| compound | space group | case | lab value | functional | energy of formation [eV per atom] |
|---|---|---|---|---|---|
| FrAtBr | I4/mmm | - | - | r2SCAN | -1.31 |
| Lu₄Zr₄O₃ | I4/mmm, no. 139 | spin polarisation off | - | r2SCAN | -1.57 |
| Cu₃Mn₃O₈ | C2/m, no. 12 | - | - | r2SCAN | -1.52 |
| Li₂AuSb | F4̄3m, no. 216 | - | - | HSE06 | -0.60 |
| Cs₂PoBr₆ | Fm3̄m, no. 225 | - | - | r²SCANh | -1.34 |
| RbFe₂SbTe₂ | Cmcm, no. 63 | - | - | PBE | -0.24 |
| V₂O₅ | I2₁3, no. 199 | - | V2O5 (Pmmn): formation enthalpy = -1600 kJ/mol (298 K) | r2SCAN | -2.41 |
| K3Sc(O2)3 | R-3c | - | - | r2SCAN | -1.56 |
| Cs₂ScTa₃O₁₀ | Cm, no. 8 | - | - | r2SCAN | -3.06 |
| KFe₄O₇ | P312, no. 149 | - | - | r2SCAN | -1.68 |
| Li₂BaF₄ | I422, no. 97 | - | - | r2SCAN | -3.50 |
| NbBr4 | C2/m | - | - | optB86b-vdW | -0.92 |
| BaAuGe3 | I4mm | - | - | r2SCAN | -0.47 |
| Ni₃Fe₃O₈ | R3̄m, no. 166 | - | - | r²SCAN+U | -1.46 |
| Zr₃O | R3̄c, no. 167 | - | - | r2SCAN | -1.52 |
| K₂Na₃Te₃ | I4/m, no. 87 | - | - | r²SCAN+rVV10 | -1.08 |
| Na2GeP2S6 | P312 | - | - | r²SCAN+rVV10 | -0.67 |
| Au₃IrI₆ | R3̄, no. 148 | - | - | r²SCAN+rVV10 | -0.07 |
| double perovskite Cs₂NaBiF₆ | - | - | - | r²SCAN+rVV10 | -2.91 |
| BaMgTiS₄ | I4̄, no. 82 | - | - | PBE | -1.54 |
| ZnCo(SeO₃)₂ | P2₁/c, no. 14 | - | - | r²SCAN+U | -1.17 |
| Rb₂Ac₂SeS₃ | R3m, no. 160 | - | - | r²SCAN+rVV10 | -2.16 |
| Ga4NbO8 | C2/m | - | - | r2SCAN | -2.23 |
| SrCr₂O₄ | P2₁/m, no. 11 | - | - | r²SCAN+rVV10 | -2.73 |